DFT results

1. SrBi2S4 (Cmcm, orthorhombic): DFT-HSE06 calculated smallest direct gap 1.575 eV
2. BaBTe3 (P1, triclinic): mBEEF calculated smallest direct gap 1.133 eV
3. RbHgInF6 (P312): HISS+SOC calculated smallest direct gap 5.857 eV, shear modulus (Hill average) 10.07 GPa, Young's modulus (Hill average) 26.87 GPa, elastic constant C11 60.89 GPa, elastic constant C12 40.79 GPa, elastic constant C13 16.51 GPa
4. Tl3VSe4 (I-43m, cubic), (111) plane strained biaxially by +3%: DFT-HSE06 calculated smallest direct gap 2.291 eV
5. Cs3SbTe3 (R3m): WC calculated smallest direct gap 1.091 eV
6. La4Se3SCl4 (Pm, monoclinic), (001) plane strained biaxially by +2.4%: DFT-r2SCAN calculated smallest direct gap 1.774 eV
7. CsK3AuCl3 (Pm-3m), -1.5% biaxial strain in the (111) plane: DFT-r2SCAN calculated smallest direct gap 4.345 eV
8. M-type LuTaO4: r²SCAN+D3(BJ)-ATM calculated smallest direct gap 4.757 eV
9. TiGeSi2O8 (Immm, orthorhombic), (001) plane strained biaxially by -0.8%: DSH calculated smallest direct gap 5.015 eV
10. GeScSbSe (P3m1): HSE06+D3(BJ) calculated smallest direct gap 1.426 eV
11. Li2MgI4 (C2/m, monoclinic): DFT-r2SCAN calculated smallest direct gap 3.928 eV
12. SiCO2Cl (C2/m): r²SCAN+rVV10 calculated smallest direct gap 1.527 eV